PBEsol run on wurtzite GaN with Be on 12.5% of the cation sites and compensating vacancies on 4.17% of the N sites, stress-free, one quasi-random Ga42Be6N46 cell (remark: the same calculation in HSE06 missed its lab check) finished: calculated band gap (counting any defect levels) = 1.2 eV